DFT results

* clean Ru(0001), reaction [C2H3O2]* + Ru(C6H6)(chd) → [C2H3O2]Ru(C6H6)* + chd (Ru(C6H6)(chd) = (benzene)(1,3-cyclohexadiene)ruthenium) at a full inhibitor layer of acetic acid (bound by AcOH → C2H3O2* + ½ H2; 7.6 per nm²), less one molecule per cell,, slab cell with a surface area of 1.57 nm²: optB88-vdW//r2SCAN+rVV10 (remark: not checked against measurements; from a constrained structure, not a true saddle) transition-state energy (relative to the separated reactants) 2.09 eV, activation barrier (from the adsorbed state) 2.76 eV
* OSG (SiCOH) with a Si-CH$_{2}$-Si to Si-O-Si ratio of 1:3 (Si$_{32}$C$_{16}$O$_{48}$H$_{32}$ cell), reaction Si-O + H2O → Si-OH + H-O of one molecule with one Si-O bond, attack on Si bonded to 3 O and 1 C, cleaving one 1.63 Å bond to O that bridges 2 Si at 138°, site chosen for low TS energy: PBE0-D3(BJ) on r2SCAN+rVV10 geometries (remark: barely checked against measurements; the glass is a bond-switching model; probably about 0.2 eV too low, to judge by coupled cluster on molecules; the highest of 2 saddles) transition-state energy (relative to the free gas and the empty glass) 0.82 eV, activation barrier (from the molecule's lowest state beside the bond) 1.32 eV
* amorphous SiO$_{2}$ with 4.1 OH/nm², reaction O-H* + WCl5 → O-WCl4* + HCl at a full inhibitor layer of bis(dimethylamino)dimethylsilane (bound by SiMe2(NMe2)2 + H* → SiC4H12N* + C2H7N; 2.1 per nm²), less one molecule per cell,, slab cell with a surface area of 1.45 nm²: HSE06-D3(BJ)//r2SCAN+rVV10 (remark: not checked against measurements; one patch of a glass that a learned potential made; the reference layer relaxed to a lower form; the slab has a lower form) transition-state energy (relative to the separated reactants) 0.01 eV, activation barrier (from the adsorbed state) 0.99 eV, shift of the transition-state energy by the inhibitor (inhibited less uninhibited surface, each at its best site) 0.56 eV, reaction energy (from the separated reactants to the adsorbed products) -0.54 eV, reaction energy (from the separated reactants to the separated products) -0.48 eV
* amorphous HfO2 with 6.7 OH per nm², reaction HfCl4 → HfCl3* + Cl* at a full inhibitor layer of trimethoxy(propyl)silane (bound by Si(nPr)(OMe)3 + H* → SiC5H13O2* + CH4O; 2.5 per nm²), less one molecule per cell,, 1.19 nm² cell: optB88-vdW//r2SCAN+rVV10 (remark: not checked against measurements; from a constrained structure, not a true saddle; one patch of a glass that a learned potential made) transition-state energy (relative to the separated reactants) -1.08 eV, activation barrier (from the adsorbed state) 0.71 eV, shift of the transition-state energy by the inhibitor (inhibited less uninhibited surface, each at its best site) 0.92 eV
* amorphous Al2O3 with 7.2 OH per nm², reaction O-H* + AlMe2(OiPr) → O-AlMe(OiPr)* + CH4 (AlMe2(OiPr) = isopropoxodimethylaluminium) at a full inhibitor layer of aniline (bound by aniline + OH* → C6H6N* + H2O; 4.5 per nm²), less one molecule per cell,, 1.11 nm² cell: r2SCAN+rVV10 (remark: not checked against measurements; an unconfirmed saddle; one patch of a glass that a learned potential made; other bonds change too; the slab has a lower form) transition-state energy (relative to the separated reactants) -0.45 eV, activation barrier (from the adsorbed state) 0.59 eV, shift of the transition-state energy by the inhibitor (inhibited less uninhibited surface, each at its best site) 1.45 eV
* a-Si$_{3}$N$_{4}$ with 4.3 NH$_{2}$/nm² and 4.3 NH/nm², reaction [C8H17O3P]H* + MoCl5 → [C8H17O3P]MoCl4* + HCl at a full inhibitor layer of octylphosphonic acid (bound by OctPO3H2 + NH2* → PC8H18O3* + NH3; 4.3 per nm²), slab cell with a surface area of 1.16 nm²: r2SCAN+rVV10 (remark: not checked against measurements; from a constrained structure, not a true saddle; its edge-sharing tetrahedra may be unusually reactive; one patch of a glass that a learned potential made; the products lie above the transition state; the slab has a lower form) transition-state energy (relative to the separated reactants) 1.71 eV
* clean Mo(110), reaction [C5H7O2]* + Mo(NMe2)4 → NMe2* + [C5H7O2]Mo(NMe2)3* (Mo(NMe2)4 = tetrakis(dimethylamido)molybdenum) at a full inhibitor layer of acetylacetone (enol) (bound by Hacac → C5H7O2* + ½ H2; 3.3 per nm²), less one molecule per cell,, slab cell with a surface area of 1.54 nm²: optB88-vdW//r2SCAN+rVV10 (remark: not checked against measurements; an unconfirmed saddle; the reference layer relaxed to a lower form) transition-state energy (relative to the separated reactants) 2.50 eV, activation barrier (from the adsorbed state) 3.63 eV
* bare TiN(100), reaction RuO4 → RuO4* (between the inhibitors) at a full inhibitor layer of acetylacetone (enol) (bound by Hacac → C5H7O2* + ½ H2; 3.4 per nm²), 1.78 nm² cell: optB88-vdW//r2SCAN+rVV10 (remark: not checked against measurements; the top may be a constrained point on the way into the layer) transition-state energy (relative to the separated reactants) -0.53 eV
* clean W(110), reaction [C5H14NSi]* + Mo(NtBu)2(NMe2)2 → NMe2* + [C5H14NSi]Mo(NtBu)2(NMe2)* (Mo(NtBu)2(NMe2)2 = bis(tert-butylimido)bis(dimethylamido)molybdenum) at a full inhibitor layer of (dimethylamino)trimethylsilane (bound by SiMe3(NMe2) → SiC5H14N* + ½ H2; 2.0 per nm²), slab cell with a surface area of 1.48 nm²: optB88-vdW//r2SCAN+rVV10 (remark: not checked against measurements) transition-state energy (relative to the separated reactants) 1.31 eV, reaction energy (from the separated reactants to the adsorbed products) -0.19 eV
* clean Cu(111), reaction Hf(OtBu)4 → C16H35HfO4* + H* (by C-H scission; Hf(OtBu)4 = tetrakis(tert-butoxo)hafnium) at a full inhibitor layer of acetylacetone (enol) (bound by Hacac → C5H7O2* + ½ H2; 2.7 per nm²), slab cell with a surface area of 1.48 nm²: optB88-vdW//r2SCAN+rVV10 (remark: not checked against measurements; the inhibitors move aside, over an unknown barrier) transition-state energy (relative to the separated reactants) 0.62 eV, activation barrier (from the adsorbed state) 1.69 eV, shift of the transition-state energy by the inhibitor (inhibited less uninhibited surface, each at its best site) 0.47 eV, reaction energy (from the separated reactants to the adsorbed products) -0.25 eV